DFT results

According to r2SCAN meta-GGA, tetragonal LaNi2P2(100) (space group I4/mmm, No. 139) (7.9 Å thick layer) has an E_vac − EF of 3.8 eV.
According to DFT (PBE), cubic nickel disilicide(111) (space group Fm-3m, No. 225) (12.4 Å thick layer) has an E_vac − EF of 4.6 eV. Experiment gives NiSi2 (Fm-3m) a work function of 5.03 eV.